Simulation summary

Within LAK on r2SCAN geometries, an O atom (bonded to 1 Ga and 3 Zn at 1.92 to 2.13 Å) in amorphous oxide of Ga and Zn in the atomic ratio 1:2 (defect-free quenched configuration #5) (remark: such values missed their lab check; a learned potential made the glass) is found to have a ¹⁷O quadrupole coupling C_Q (eQV_zz/h) of 2.96 MHz.
Within HSE06, Ta on Si's site in ZrSiO4 [I41/amd] is found to have a Ta–O nearest-neighbour bond length for charge -3 of 1.88 Å and a Ta displacement from the ideal lattice site, charge state -3 of 0.24 Å.
Within DD-PBE0 on HSE06 geometries, a defect pair of Ca incorporated on the Ga sublattice and Fe incorporated on the Ga sublattice in wurtzite GaN [P63mc] (charge 0, spin 2, about Cs symmetry, nucleus: Ca with 4 N at 2.21 to 2.28 Å, part of the defect, 3.15 Å from the atom with the most spin) (remark: the isotropic part lacks core polarization) is found to have an isotropic ⁴³Ca hyperfine coupling a of -0.47 MHz and an anisotropic ⁴³Ca hyperfine constant b (A∥ = a + 2b) of 0.29 MHz.
Within LC-ωPBE-D3(BJ)/SMD//B3LYP-D4, Si–C scission (cluster: Si(OH)2F-CH3, model for: low-k SiCOH, etchant: aq. HF with H3O⁺) (3 additional explicit water molecules, 1 M preassociated etchant, associative pathway) (remark: this method missed its lab check) is found to have a ΔG‡(25 °C, largest rise from reactants or any earlier minimum) of 154.4 kJ mol⁻¹ and a log10 of the per-bond transition state theory rate in s⁻¹ at 25 °C with 1 M preformed etchant complex of -14.2.